Calculated properties

formula & system & theory & remark & adsorption energy (negative if bound) [eV] \\
\hline
adsorbed SiH₂I₂ on the silicon-terminated (101̄2) surface of NbSi₂ already bearing 7.8 CH₃ per square nanometer & lateral cell area: 1.53 nm² & r2SCAN+rVV10//rev-vdW-DF2 & the same calculation in rev-vdW-DF2 missed its lab check on clean surfaces; the surface itself rearranges; an adsorbed state may be short-lived; it may split as it lands; may include a further rebuilding of the surface & -0.38 \\
SiMe3(NHSiMe3) adsorbed on bare GaN(10-10) & molecular adsorbate, areal density 0.55 nm⁻² & ωB97M-V//r2SCAN+rVV10 & not checked against measurements; at best metastable, as a reacted form is lower in r2SCAN+rVV10 & -1.76 \\